First-principles data

| crystal | space group | system | functional | average DOS within approximately ±0.4 eV of the Fermi level [states/eV per atom] |
|---|---|---|---|---|
| Ca2Al3As3 | P4mm | neutral V_Al defect (10-fold site), 32-atom simulation cell | PBE | 0.294 |